Calculated properties

CaEuO<sub>2</sub> (P4/mmm) was studied in r2SCAN+U, where its E(trivalent) − E(divalent) equals 0.97 eV per ion and its volumetric shrinkage −ΔV/V on valence change from 2+ to 3+ equals 7.1 %.
Li<sub>2</sub>NdTe<sub>2</sub> (P-3m1) was studied in r2SCAN+U, where its E(trivalent) − E(divalent) equals -0.36 eV per ion and its volumetric shrinkage −ΔV/V on valence change from 2+ to 3+ equals 8.2 %.
Within r2SCAN+U, EuHfP2 (R-3m) is found to have an E(trivalent) − E(divalent) of 0.34 eV per ion and a volumetric shrinkage −ΔV/V on valence change from 2+ to 3+ of 6.5 %.
Within r2SCAN+U, EuCoC2 (Amm2) is found to have an E(trivalent) − E(divalent) of 0.01 eV per ion and a volumetric shrinkage −ΔV/V on valence change from 2+ to 3+ of 8.7 %.